First-principles data

According to r²SCAN+rVV10, the initially bare amorphous HfO2 surface after substitution of 2 Cl for each of 0.8 O atoms per nm² (1.20 nm² supercell) (remark: from a provisional projection; one patch of a glass that a learned potential made) has an average ICOHP of the Cl-Hf bonds for added Cl coordinated to 2 Hf of -3.34 eV and a mean chlorine–hafnium bond order (ICOBI) for added chlorine bound to 2 Hf of 0.49.